Simulation summary

When MoO2Cl2 adsorbed on GaN(0001), with OH on three in four of the top Ga atoms and H2O on the rest (coverage 0.95 per nm², intact) is calculated with r2SCAN+rVV10 (remark: the slab has an unscreened polarization field; the surface is metastable, as it has a lower form; a bond of the surface opens), the shortest bond from adsorbate Mo to surface O is 1.86 Å, the shortest bond from adsorbate O to surface Ga is 1.90 Å, the shortest H···O hydrogen-bond distance (surface O-H donor) is 2.02 Å, the largest Δd(Mo-Cl) on adsorption is 0.264 Å and the largest Δd(Mo-O) on adsorption is 0.111 Å.